First-principles data

We ran r²SCAN+rVV10 on Rb3GdP2S8 (P21) and found that its magnetisation is 0.22 T.
We ran DFT-r2SCAN on Eu2CuGe4O12 (P-1) and found that its magnetisation is 0.59 T.
When Fe3Rh12Ir (P4/mmm) is calculated with DFT-r2SCAN, the magnetisation is 0.22 T and the spin polarisation at Fermi level is 0.0 %.
When Fr3NpF6 (C2/m) is calculated with DFT-r2SCAN, the magnetisation is 0.18 T.
When Co3Ni (P63/mmc) is calculated with DFT-r2SCAN, the magnetisation is 1.67 T and the spin polarisation at Fermi level is -48 %.
We ran r²SCAN+U on ZnMoF5 (P21/c) and found that its magnetisation is 0.37 T.
When Ca2NpVO6 (P21/c) is calculated with r²SCAN+U, the magnetisation is 0.37 T.
We ran DFT-r2SCAN on Ba6Ga5 (Immm) and found that its magnetisation is 0.030 T and its spin polarisation at Fermi level is -77 %.
When Cs2InF6 (P63mc) is calculated with DFT-r2SCAN, the magnetisation is 0.064 T and the spin polarisation at Fermi level is -100 %.
When Rb2TiOs3O12 (C2) is calculated with DFT-r2SCAN, the magnetisation is 0.045 T.
We ran r²SCAN+U on Ni2CoTi3(PO4)6 (P1) and found that its magnetisation is 0.027 T.
When CoPd6Zn5 (Immm) is calculated with DFT-r2SCAN, the magnetisation is 0.15 T and the spin polarisation at Fermi level is -19 %.
We ran DFT-r2SCAN on Y5AuSn3 (P63/mcm) and found that its magnetisation is 0.059 T and its spin polarisation at Fermi level is 14 %.
When Hf2Ir3Sn2 (R3m) is calculated with DFT-r2SCAN, the magnetisation is 0.086 T and the spin polarisation at Fermi level is 76 %.
When Mg7Zr (Fm-3m) is calculated with DFT-r2SCAN, the magnetisation is 0.080 T and the spin polarisation at Fermi level is -62 %.
When K2MgNp3O12 (P-1) is calculated with r²SCAN+U, the magnetisation is 0.037 T.
We ran DFT-r2SCAN on YbZr(PO4)2 (C2) and found that its magnetisation is 0.025 T and its spin polarisation at Fermi level is 21 %.
When EuAcCl4 (C2/c) is calculated with r²SCAN+rVV10, the magnetisation is 0.48 T and the spin polarisation at Fermi level is 52 %.
When NaCaNi (P-3m1) is calculated with DFT-r2SCAN, the magnetisation is 0.022 T and the spin polarisation at Fermi level is 14 %.
We ran DFT-r2SCAN on Y3Sc3In2 (Pmmm) and found that its magnetisation is 0.20 T and its spin polarisation at Fermi level is 69 %.
When Cs3CeY2Te6 (C2/m) is calculated with r²SCAN+rVV10, the magnetisation is 0.024 T.
We ran r²SCAN+rVV10 on GdInBr6 (C2) and found that its magnetisation is 0.31 T.
When CaIn(BO3)2 (R-3) is calculated with DFT-r2SCAN, the magnetisation is 0.10 T and the spin polarisation at Fermi level is -100 %.
When LiCaCrF6 (P-31c) is calculated with r²SCAN+U, the magnetisation is 0.32 T.